Computed values

According to r²SCAN, harmonic, Nb3Rh (Pm-3n) has a r2SCAN wavenumber of the lowest Γ-point optical phonon (negative when imaginary) of 110 cm⁻¹, a highest optical phonon frequency at the Gamma point calculated with r2SCAN without LO/TO splitting of 299 cm⁻¹, a min. cell-doubling phonon freq. (r2SCAN, imaginary as negative) of 79 cm⁻¹, a frequency of the most unstable phonon mode from r2SCAN (negative, or 0 if all modes are stable) of 0 cm⁻¹, a highest lattice vibrational frequency from the r2SCAN meta-GGA of 299 cm⁻¹ and a r²SCAN mean phonon frequency of 165 cm⁻¹.
According to r²SCAN, harmonic, niobium copper silicide (NbCuSi) (No. 62) (element: Cu) has a r2SCAN wavenumber of the lowest Γ-point optical phonon (negative when imaginary) of 93 cm⁻¹, a highest optical phonon frequency at the Gamma point calculated with r2SCAN without LO/TO splitting of 396 cm⁻¹, a min. cell-doubling phonon freq. (r2SCAN, imaginary as negative) of 77 cm⁻¹, a frequency of the most unstable phonon mode from r2SCAN (negative, or 0 if all modes are stable) of 0 cm⁻¹, a highest lattice vibrational frequency from the r2SCAN meta-GGA of 411 cm⁻¹ and a r²SCAN mean phonon frequency of 240 cm⁻¹.
At the r²SCAN, harmonic level, titanium nitride (Ti8N5) (No. 166) shows a r2SCAN wavenumber of the lowest Γ-point optical phonon (negative when imaginary) of 225 cm⁻¹, a highest optical phonon frequency at the Gamma point calculated with r2SCAN without LO/TO splitting of 644 cm⁻¹, a min. cell-doubling phonon freq. (r2SCAN, imaginary as negative) of 85 cm⁻¹, a frequency of the most unstable phonon mode from r2SCAN (negative, or 0 if all modes are stable) of 0 cm⁻¹, a highest lattice vibrational frequency from the r2SCAN meta-GGA of 644 cm⁻¹ and a r²SCAN mean phonon frequency of 376 cm⁻¹.
At the r²SCAN+rVV10, harmonic level, Sc4Sb3S (Cmmm) shows a r2SCAN wavenumber of the lowest Γ-point optical phonon (negative when imaginary) of 80 cm⁻¹, a highest optical phonon frequency at the Gamma point calculated with r2SCAN without LO/TO splitting of 267 cm⁻¹, a min. cell-doubling phonon freq. (r2SCAN, imaginary as negative) of 53 cm⁻¹, a frequency of the most unstable phonon mode from r2SCAN (negative, or 0 if all modes are stable) of 0 cm⁻¹, a highest lattice vibrational frequency from the r2SCAN meta-GGA of 267 cm⁻¹ and a r²SCAN mean phonon frequency of 165 cm⁻¹.
According to r²SCAN, harmonic, Mg2HgZn2Se5 (I-4m2) (element: Hg) has a r2SCAN wavenumber of the lowest Γ-point optical phonon (negative when imaginary) of 22 cm⁻¹, a highest optical phonon frequency at the Gamma point calculated with r2SCAN without LO/TO splitting of 336 cm⁻¹, a min. cell-doubling phonon freq. (r2SCAN, imaginary as negative) of 15 cm⁻¹, a frequency of the most unstable phonon mode from r2SCAN (negative, or 0 if all modes are stable) of 0 cm⁻¹, a highest lattice vibrational frequency from the r2SCAN meta-GGA of 336 cm⁻¹ and a r²SCAN mean phonon frequency of 157 cm⁻¹.
At the r²SCAN, harmonic level, Zn3BeO4 (I-42m) shows a r2SCAN wavenumber of the lowest Γ-point optical phonon (negative when imaginary) of 145 cm⁻¹, a highest optical phonon frequency at the Gamma point calculated with r2SCAN without LO/TO splitting of 673 cm⁻¹, a min. cell-doubling phonon freq. (r2SCAN, imaginary as negative) of 87 cm⁻¹, a frequency of the most unstable phonon mode from r2SCAN (negative, or 0 if all modes are stable) of 0 cm⁻¹, a highest lattice vibrational frequency from the r2SCAN meta-GGA of 790 cm⁻¹ and a r²SCAN mean phonon frequency of 388 cm⁻¹.
According to r²SCAN+rVV10, harmonic, strontium titanium oxide (Sr4Ti3O10) (No. 139) has a r2SCAN wavenumber of the lowest Γ-point optical phonon (negative when imaginary) of 73 cm⁻¹, a highest optical phonon frequency at the Gamma point calculated with r2SCAN without LO/TO splitting of 748 cm⁻¹, a min. cell-doubling phonon freq. (r2SCAN, imaginary as negative) of -19 cm⁻¹, a frequency of the most unstable phonon mode from r2SCAN (negative, or 0 if all modes are stable) of -19 cm⁻¹ and a highest lattice vibrational frequency from the r2SCAN meta-GGA of 842 cm⁻¹.
According to r²SCAN, harmonic, CaScO(BO3) (Pnma) has a r2SCAN wavenumber of the lowest Γ-point optical phonon (negative when imaginary) of 85 cm⁻¹, a highest optical phonon frequency at the Gamma point calculated with r2SCAN without LO/TO splitting of 1363 cm⁻¹, a min. cell-doubling phonon freq. (r2SCAN, imaginary as negative) of 52 cm⁻¹, a frequency of the most unstable phonon mode from r2SCAN (negative, or 0 if all modes are stable) of 0 cm⁻¹, a highest lattice vibrational frequency from the r2SCAN meta-GGA of 1373 cm⁻¹ and a r²SCAN mean phonon frequency of 469 cm⁻¹.